At the HSE06 hybrid DFT level, MgSeO4 (magnesium selenate) (I-4, tetragonal) shows an electron effective mass of 0.63 m_e. At the rVV10 level, PtS6SnTi (Cm, monoclinic) (remark: doubtful) shows an electron effective mass of 1.50 m_e.